Simulation summary

With PBEsol, we obtain for a neutral vacant O site (VO) in β-beryllium oxide (32 atoms/cell) a mean radial shift ⟨Δr⟩ of the defect's first neighbours (negative if inward) of -0.049 Å and a largest displacement of a host atom of 0.064 Å.

With PBE, we obtain for the (001) surface of tetragonal GeSiO4 (space group P-42_1m, tetragonal) (slab thickness = 16.7 Å) a valence band maximum below the vacuum level of 6.34 eV.

Calculations on a neutral Pt antisite on the Si site (PtSi) (next to 7 Pd and 2 Pt) in orthorhombic PtPd5Si3 (space group Amm2, orthorhombic) (36 atoms/cell) with PBEsol yield an electronic density of states near the Fermi level (within about 0.4 eV) of 0.369 states/eV per atom.

With PBEsol, we obtain for orthorhombic Pt4SiGe (space group Cmmm, orthorhombic) (remark: doubtful: it includes the strain energy of another functional's geometry) a Pt2Si–Pt2Ge mixing energy (I4/mmm endmembers as reference) of 7.010 meV per atom.